| Compound | System | Method | Remark | d(N–H) [Å] | d(N–Si) [Å] | r(N_surf–Si_ads) [Å] | H-to-acceptor separation in the H bond donated to nitrogen [Å] |
|---|---|---|---|---|---|---|---|
| β-Si3N4(0001) with 6.0 NH2 and 6.0 NH per nm² | surface N atom (bonded to H and Si, and to Si of the adsorbate; donating an H bond to N; level with the adsorbate-free surface's top heavy atom) beside the adsorbed product of the step N-SiHCl2* + NH3 → N-SiHCl(NH2)* + HCl (earlier: SiHCl3 binds at N-H and loses Cl as HCl), coverage 0.67 per nm² | r²SCAN+rVV10 | the product may have lower forms | 1.02 | 1.73 | 1.68 | 1.93 |